Simulation summary

monoclinic In1 Nb3 O9 [P21], (10-2)-oriented surface by r2SCAN -> ionization potential (IP) 7.29 eV
Gd3CuO6 [P-1], (1-10) surface by r²SCAN+U+rVV10 -> ionization potential (IP) 5.95 eV
rhombohedral Cd5 Se4 Te1 [R3m], (11-20)-oriented surface by r²SCAN+rVV10 -> ionization potential (IP) 5.75 eV
orthorhombic Ag2 O3 Si1 [P212121], (011)-oriented surface by r2SCAN -> ionization potential (IP) 5.51 eV
Hg2CdSeS2 [Cmc21], (100) surface by r2SCAN -> ionization potential (IP) 5.37 eV
orthorhombic Er3 In1 S6 [Pnnm], (100)-oriented surface by r2SCAN (remark: 4f levels left out) -> ionization potential (IP) 6.03 eV
SrZrSe3 [Pnma], (101) surface by r2SCAN -> ionization potential (IP) 5.58 eV
Y3WO7 [C2221], (011) surface by r2SCAN -> ionization potential (IP) 3.08 eV
Ba4SbCl5 [Immm], (011) surface by r2SCAN -> ionization potential (IP) 4.11 eV
rhombohedral In1 Sb1 Se1 Zn1 [R3m], (11-20)-oriented surface by r²SCAN+rVV10 -> ionization potential (IP) 4.86 eV
BaCoO2 [P3121], (01-12) surface by r²SCAN+rVV10 -> ionization potential (IP) 3.06 eV
antifluorite Li2Se [Fm-3m], (111) surface by r²SCAN+rVV10 -> ionization potential (IP) 4.74 eV